* the reaction Ir(cod)(Cp)* → Ir(cyclo[CCHCHCHCH])(cod)* + H* on Ir(100), cod: 1,5-cyclooctadiene: optB88-vdW//rev-vdW-DF2 (remark: the same calculation in rev-vdW-DF2 missed its lab check) E_a from the adsorbed reactant 0.27 eV, transition-state energy referenced to the vapor-phase reactant -1.45 eV
* reaction Al(acac)* → Al* + acac* on Al/Cu-terminated θ-CuAl2(101), acac: acetylacetonate: RPBE//rev-vdW-DF2 (remark: DFT didn't follow the whole path) E_a from the adsorbed reactant 0.58 eV
* reaction Al(N(CH3)2)Cl* → Al(N(CH3)2)* + Cl* on Al/Cu-terminated η2-CuAl(001) (axes b < c < a): rev-vdW-DF2 (remark: this method missed its lab check) E_a from the adsorbed reactant 0.65 eV
* chd* → cyclo[CH2CHCHCHCHCH]* + H* on Ru(0001) at an F precoverage of 11.8 nm⁻², 1.02 nm² cell, chd: 1,3-cyclohexadiene: rev-vdW-DF2 (remark: this method missed its lab check on clean surfaces' barriers; includes a transfer of charge that depends on the cell, and is probably overstated; the barrier may be too low, as DFT didn't follow the whole path) E_a from the adsorbed reactant 0.69 eV
* dissociation of Mo(NH3)P* into MoP* and NH3* on Mo/N-terminated β-Mo2N(001): rev-vdW-DF2 (remark: this method missed its lab check) E_a from the adsorbed reactant 0.86 eV
* reaction Mo((CH3)3CN)2Cl2* → Mo(CH3C(CH2)(CH3)N)((CH3)3CN)Cl2* + H* on Mo(110) precovered with 9.1 NH per nm², A = 1.75 nm²: optB88-vdW//rev-vdW-DF2 (remark: the same calculation in rev-vdW-DF2 missed its lab check on clean surfaces' barriers; the layer rearranges into a higher form than its reference, and a lower one may exist; the layer has a lower arrangement that the search missed) E_a from the adsorbed reactant 1.12 eV
* CH3CHC* → CH2CHC* + H* on Rh(100): rev-vdW-DF2 (remark: this method missed its lab check) E_a from the adsorbed reactant 0.53 eV
* the reaction SiH2Cl2* → SiHCl2* + H* on Si-terminated NbSi2(10-12) precovered with 6.5 Br per nm², 1.53 nm² cell: optB88-vdW//rev-vdW-DF2 (remark: the same calculation in rev-vdW-DF2 missed its lab check on clean surfaces' barriers; the surface itself rearranges; an adsorbed state may be short-lived; the layer rearranges into a higher form than its reference, and a lower one may exist) E_a from the adsorbed reactant 1.34 eV
* AlH(CH3)2* dissociation to Al(CH3)2* and H* on the Al/Ni-terminated NiAl(110) surface at a preadsorbed Cl coverage of 7.5 nm⁻², A = 0.94 nm²: r²SCAN+rVV10//rev-vdW-DF2 (remark: the same calculation in rev-vdW-DF2 missed its lab check on clean surfaces' barriers; the layer rearranges into a higher form than its reference, and a lower one may exist; the saddle has no imaginary mode on a rigid slab; the saddle is mainly another motion than the bond's breaking) E_a from the adsorbed reactant 0.14 eV, reverse barrier referenced to the products adsorbed separately 0.37 eV
* dissociation of adsorbed SiIN(CH3)2 into adsorbed SiN(CH3)2 and I on Si/Ti-terminated C54 TiSi2(131) (a < b < c setting): rev-vdW-DF2 (remark: this method missed its lab check; a bond is so stretched that an adsorbate may be little more than its pieces) E_a from the adsorbed reactant 0.37 eV
* Al(CH2CHCH2)Cl2(a) → Al(CH2CHCH2)Cl(a) + Cl(a) on the Al-terminated (10-11) face of Ni2Al3: optB88-vdW//rev-vdW-DF2 (remark: the same calculation in rev-vdW-DF2 missed its lab check) E_a from the adsorbed reactant 0.06 eV, transition-state energy referenced to the vapor-phase reactant -2.80 eV
* reaction Ni(CH2CHCH2)(Cp)* → Ni(Cp)* + CH2CHCH2* on Ni/Si-terminated NiSi(111) precovered with 2.6 N(CH3)2 per nm², A = 1.16 nm²: rev-vdW-DF2 (remark: this method missed its lab check on clean surfaces' barriers; the layer rearranges into a higher form than its reference, and a lower one may exist; the barrier may be too high, as the path starts above the reactants' lowest state) E_a from the adsorbed reactant 0.96 eV
* the reaction RuH(PF3)2* → RuH(PF3)* + PF3* on Al/Ru-terminated RuAl(110): r²SCAN+rVV10//rev-vdW-DF2 (remark: the same calculation in rev-vdW-DF2 missed its lab check; the slab's lower magnetic state isn't used) E_a from the adsorbed reactant 0.36 eV
* SiH2I2* → SiH2I* + I*, Co/Si-terminated CoSi(100), 0.6 iPr-dad nm⁻² precoverage, 1.56 nm² cell, iPr-dad: 1,4-diisopropyl-1,4-diazabutadiene: rev-vdW-DF2 (remark: this method missed its lab check on clean surfaces' barriers; an adsorbed state may be short-lived; it may split as it lands) E_a from the adsorbed reactant 0.11 eV
* the reaction Hf(HBr)NBr2* → HfNBr2* + HBr* on Hf/N-terminated HfN(100): rev-vdW-DF2 (remark: this method missed its lab check; freeing the products takes more than this barrier; a reactant or product has no intact minimum) E_a from the adsorbed reactant 0.05 eV
* dissociation of adsorbed SiI3CH3 into adsorbed CH3 and SiI3 on Si-terminated ZrSi2(021) (lattice parameters c < a < b): rev-vdW-DF2 (remark: this method missed its lab check; the path may rise further; only an estimate, as no saddle converged; further bonds break past the saddle) E_a from the adsorbed reactant 0.13 eV, transition-state energy referenced to the vapor-phase reactant -0.69 eV